At the DFT-r2SCAN level, La₃Ni₃Sn [P6₃/m, #176] shows an imaginary part of the dielectric constant due to interband transitions at 3 eV of 12 and an imaginary part of the dielectric constant due to interband transitions at 5 eV of 7.5.

According to DFT-r2SCAN, Cr₂IrC [R3m, #160] has an imaginary part of the dielectric constant due to interband transitions at 3 eV of 18 and an imaginary part of the dielectric constant due to interband transitions at 5 eV of 10.

At the DFT-r2SCAN level, Sr2Pd2ZnGa [Ibam] shows an imaginary part of the dielectric constant due to interband transitions at 0.5 eV of 74, an imaginary part of the dielectric constant due to interband transitions at 0.75 eV of 43, an imaginary part of the dielectric constant due to interband transitions at 1 eV of 23, an imaginary part of the dielectric constant due to interband transitions at 1.25 eV of 17, an imaginary part of the dielectric constant due to interband transitions at 1.5 eV of 18 and an imaginary part of the dielectric constant due to interband transitions at 2 eV of 11.

According to DFT-r2SCAN, ZrAgZn [P6̄m2, #187] has an imaginary part of the dielectric constant due to interband transitions at 3 eV of 8.5 and an imaginary part of the dielectric constant due to interband transitions at 5 eV of 7.5.

At the DFT-r2SCAN level, SrRh₄B₄ [P4₂/n, #86] shows an imaginary part of the dielectric constant due to interband transitions at 0.5 eV of 16, an imaginary part of the dielectric constant due to interband transitions at 0.75 eV of 15, an imaginary part of the dielectric constant due to interband transitions at 1 eV of 22, an imaginary part of the dielectric constant due to interband transitions at 1.25 eV of 24, an imaginary part of the dielectric constant due to interband transitions at 1.5 eV of 19 and an imaginary part of the dielectric constant due to interband transitions at 2 eV of 19.

According to DFT-r2SCAN, Mg₂Ni₆BC [Fm3̄m, #225] has an imaginary part of the dielectric constant due to interband transitions at 3 eV of 10 and an imaginary part of the dielectric constant due to interband transitions at 5 eV of 5.0.

At the DFT-r2SCAN level, La₂IrIn [Cmcm, #63] shows an imaginary part of the dielectric constant due to interband transitions at 0.5 eV of 63, an imaginary part of the dielectric constant due to interband transitions at 0.75 eV of 42, an imaginary part of the dielectric constant due to interband transitions at 1 eV of 31, an imaginary part of the dielectric constant due to interband transitions at 1.25 eV of 25, an imaginary part of the dielectric constant due to interband transitions at 1.5 eV of 18 and an imaginary part of the dielectric constant due to interband transitions at 2 eV of 12.

At the DFT-r2SCAN level, ordered TiGe₁.₅Si₀.₅ [C222₁, #20] shows an imaginary part of the dielectric constant due to interband transitions at 3 eV of 21 and an imaginary part of the dielectric constant due to interband transitions at 5 eV of 17.

According to DFT-r2SCAN, RhIr₂ [P4/mmm, #123] has an imaginary part of the dielectric constant due to interband transitions at 3 eV of 16 and an imaginary part of the dielectric constant due to interband transitions at 5 eV of 4.4.

According to DFT-r2SCAN, chromium nitride [P6̄m2, #187] has an imaginary part of the dielectric constant due to interband transitions at 3 eV of 16 and an imaginary part of the dielectric constant due to interband transitions at 5 eV of 10.

At the DFT-r2SCAN level, NbPd₂Al₃ [P4/mmm, #123] shows an imaginary part of the dielectric constant due to interband transitions at 3 eV of 14 and an imaginary part of the dielectric constant due to interband transitions at 5 eV of 7.0.

At the DFT-r2SCAN level, YPd₂Al [R3̄m, #166] shows an imaginary part of the dielectric constant due to interband transitions at 3 eV of 7.6 and an imaginary part of the dielectric constant due to interband transitions at 5 eV of 6.4.

At the DFT-r2SCAN level, Hf6PtAl2 [P-62m] shows an imaginary part of the dielectric constant due to interband transitions at 3 eV of 18 and an imaginary part of the dielectric constant due to interband transitions at 5 eV of 10.

At the DFT-r2SCAN level, URh6Si4 [P-6m2] shows an imaginary part of the dielectric constant due to interband transitions at 3 eV of 15 and an imaginary part of the dielectric constant due to interband transitions at 5 eV of 8.8.

At the DFT-r2SCAN level, CaPtIn5 [P4/mmm] shows an imaginary part of the dielectric constant due to interband transitions at 0.5 eV of 51, an imaginary part of the dielectric constant due to interband transitions at 0.75 eV of 49, an imaginary part of the dielectric constant due to interband transitions at 1 eV of 48, an imaginary part of the dielectric constant due to interband transitions at 1.25 eV of 40, an imaginary part of the dielectric constant due to interband transitions at 1.5 eV of 35 and an imaginary part of the dielectric constant due to interband transitions at 2 eV of 24.

At the DFT-r2SCAN level, Zn2SiAs3 [Imm2] shows an imaginary part of the dielectric constant due to interband transitions at 3 eV of 7.9 and an imaginary part of the dielectric constant due to interband transitions at 5 eV of 16.